r2SCAN run on β-Ga2O3 (C2/m), In on Ga's site next to Si on Ga's site, charge +1, at a 6-fold site of Ga and a 4-fold site of Ga, C1 symmetry, atom: the defect's Si, with 4 O as neighbours finished: single-atom spring constant k_max along the stiffest direction with all other atoms clamped = 44.7 eV/Å², self-force constant along the middle principal axis with the rest of the lattice frozen = 43.2 eV/Å², minimum principal value of the onsite force-constant tensor Φii (all other atoms clamped) = 37.0 eV/Å²